Simulation summary

ScTaCo2Bi2 [Pmn21], (100) surface, 8.6 Å film by r²SCAN → mean nearest-neighbour distance 2.495 Å, slab thickness between the outermost nuclei 7.064 Å, shortest interatomic contact 2.358 Å
Zr$_{3}$Fe$_{2}$Au, thin film exposing the (101) face, thickness ≈ 9 Å, indices referred to the ordered cell, Co substituted for the outermost Fe by HSE (remark: doubtful) → vacuum work function 3.83 eV
Heusler HfPd2Sn [Fm-3m], (110) surface, 11.5 Å film by HISS → average DOS within approximately ±0.2 eV of the Fermi level 0.351 states/eV per atom
InAl2Ga3PAs5 [Cm] by PET-OMat-S (machine-learned potential) → bulk modulus B$_{0}$ 61 GPa
Ta3MnGa2C2 [P3m1], Nb substituting for Ta (site 2 of 3), 1 in 12 by PBEsol+DMFT → largest lasting magnetic moment of any d shell in the paramagnetic regime 2.134 Bohr magnetons, largest unscreened (instantaneous) d-shell local moment 2.754 Bohr magnetons
hexagonal Ti$_{4}$AlSnC$_{2}$ [P$\bar{6}$m2] by r²SCAN → calculated E$_{gap}$ 0.00 eV
orthorhombic V$_{13}$Pd$_{3}$ [Amm2] by r2SCAN+SOC → average DOS within approximately ±0.4 eV of the Fermi level 0.987 states/eV per atom
rhombohedral Hf$_{4}$C$_{3}$ [R$\bar{3}$m], (11$\bar{2}$0) surface plane, 8.2 Å thin film by rVV10 → average DOS within approximately ±0.2 eV of the Fermi level 0.489 states/eV per atom